DFT results

Calculations on BaSrZrTiO6 (Pmmm, no. 47) with SevenNet-0 (machine-learned potential) yield a volume per atom of 13.9 Å^3/atom.

Calculations on Ta4NbW3C4 (Pm) with DFT-PBEsol yield an E_f of -0.44 eV atom⁻¹.

Calculations on rock-salt TaC (Fm-3m) with DFT-PBEsol yield a density of states N(E) averaged over approximately EF ± 0.2 eV of 0.313 states/eV per atom and a mean Fermi speed of 9.623 10⁵ m/s.

Calculations on MgZnO2 (R-3m, no. 166) (-1.2% (0001) biaxial strain) with optB88-vdW yield a volume per atom of 9.7 Å^3/atom.

Calculations on TiPdSi2 (Pmn2_1, no. 31) (uniaxial strain ε = -0.5% along [001]) with PET-MAD-S 1.6 (machine-learned potential) yield a volume per atom of 14.2 Å^3/atom.

Calculations on ZnAl (Cm, no. 8) (-1% (001) biaxial strain) with MACE-MPA-0 (machine-learned potential) yield a volume per atom of 15.9 Å^3/atom.

With PET-OMAD-S+D3(BJ) (machine-learned potential), we obtain for InGaTe2 (R3m, no. 160) a bulk modulus B0 of 31 GPa.

Calculations on KLiTa2O6 (R32, no. 155) with DFT-PBEsol yield a volume per atom of 12.0 Å^3/atom.